## ordered BeTe₀.₆Se₀.₄ (C2, no. 5)
r2SCAN+rVV10 results
crystal density: 4.83 g/cm³
energy relative to competing phases: 27 meV/atom
E_coh: 3.86 eV atom⁻¹

## Sc₈C₃N (R-3m, no. 166)
r2SCAN results
crystal density: 3.30 g/cm³
energy relative to competing phases: -1 meV/atom
E_coh: 5.79 eV atom⁻¹
DOS(EF): 0.41 per eV per atom

## Hf4O (P2/m)
r2SCAN+rVV10 results
crystal density: 13.42 g/cm³
E_coh: 7.12 eV atom⁻¹
DOS(EF): 0.467 per eV per atom

## ZrS₅ (Cmcm, no. 63)
r2SCAN+D4 results
crystal density: 3.08 g/cm³
energy relative to competing phases: 176 meV/atom
DOS(EF): 0.01 per eV per atom

## MgMnSi₂O₆ (C2/c, no. 15)
r2SCAN+U results
crystal density: 3.36 g/cm³
energy relative to competing phases: 33 meV/atom
experiment: MgMnSi2O6 (kanoite, P21/c): density = 3.6 g/cm³ (calculated from X-ray cell, natural Mn1.02Mg0.88Fe0.10)

## Nd₃SbTe₂ (Immm, no. 71)
r2SCAN+rVV10 results
crystal density: 7.02 g/cm³
energy relative to competing phases: -3 meV/atom
DOS(EF): 0.47 per eV per atom

## ZnGeO₃ (C2/c, no. 15)
r2SCAN results
crystal density: 5.53 g/cm³
energy relative to competing phases: 35 meV/atom
E_coh: 4.51 eV atom⁻¹

## TiVO₃ (R-3, no. 148)
r2SCAN+U results
crystal density: 4.65 g/cm³
energy relative to competing phases: -29 meV/atom

## CrB-type HfAl (Cmcm)
r2SCAN+rVV10 results
crystal density: 9.15 g/cm³
energy relative to competing phases: 22 meV/atom
E_coh: 5.67 eV atom⁻¹
DOS(EF): 0.50 per eV per atom
experiment: density = 9.042 g/cm³ (X-ray)

## Ca₂NiOsO₆ (P2₁/c, no. 14)
r2SCAN results
crystal density: 6.27 g/cm³
energy relative to competing phases: -30 meV/atom
E_coh: 5.49 eV atom⁻¹
DOS(EF): 0.20 per eV per atom

## Hf₆Ni₇Al₁₆ (Fm-3m, no. 225)
r2SCAN results
crystal density: 7.45 g/cm³
energy relative to competing phases: -40 meV/atom
E_coh: 5.07 eV atom⁻¹
DOS(EF): 0.35 per eV per atom

## Er₅Au₂Bi (I4/mcm, no. 140)
r2SCAN+rVV10 results
crystal density: 11.70 g/cm³
energy relative to competing phases: 6 meV/atom
DOS(EF): 0.78 per eV per atom